DFT results

When LuH2Br (R-3m) is calculated with HSE06+D3, the computed minimum vertical band gap is 2.793 eV.